{"compound": "GdRu2P2", "space_group": "I4/mmm, No. 139", "system": "(001) face", "method": "PET-MAD (on structures that it relaxed, not DFT)", "energy barrier for dissociating gaseous N2 on the surface from a machine learning force field (MLFF), with structures optimised by the same model [eV]": 1.02, "N2 dissociation barrier from the adsorbed state, with energies and relaxed structures from a machine-learned interatomic potential [eV]": 1.98}
{"compound": "B4O5Cl2", "space_group": "C2, No. 5", "method": "r²SCAN+rVV10", "ΔEf [eV per atom]": -2.2}
{"compound": "Zr3SnB", "space_group": "Pm-3m, No. 221", "method": "r²SCAN+rVV10", "magnetic moment [μB/atom]": 0.0}
{"compound": "Dy3Ag4Ge4", "space_group": "Immm, No. 71", "system": "(114) face", "method": "r²SCAN", "vacuum work function [eV]": 4.1}
{"compound": "Cs2SrF4", "space_group": "I4/mmm, No. 139", "method": "r²SCAN+rVV10", "atomic volume [Å^3/atom]": 23}
{"compound": "GaAs–GaP alloy (10% GaP) doped with Be to 10^19.3 cm⁻³, grown at 1000 °C, anion share 0.5 and a hydrogen partial pressure of 10^−1 bar, with a post-growth anneal at 475 °C", "method": "r²SCAN", "chemical-potential supersaturation [eV]": -0.827}
{"compound": "Rb2Li3InS4", "space_group": "Ibam", "method": "r²SCAN", "B0 [GPa]": 25, "G [GPa]": 15, "elastic modulus [GPa]": 38}
{"compound": "4H-SiC crystal grown in hydrogen (10^−1 bar, 1350 °C, anion share 1) with Al incorporated at 10^18.9 cm⁻³", "method": "r²SCAN", "remark": "hydrogen from H2 or its compound with the anion, whichever gives it the lower chemical potential", "log10 of the hole concentration in cm⁻³": 18.16, "EA − EV [eV]": 0.160, "base-10 logarithm of the compensating charge per cubic centimeter": 12.21, "chemical-potential supersaturation [eV]": -0.467}